{"formula": "Ag2HgSnS2Se2", "sg": "Fmm2", "xc": "rev-vdW-DF2", "remark": "doubtful: it includes the strain energy of another functional's geometry", "formation energy [eV/atom]": -0.22}
{"formula": "BaMgCu2", "sg": "R-3m", "xc": "GGA-PBEsol", "density of states within about 0.4 eV of the Fermi level [states/eV per atom]": 0.528}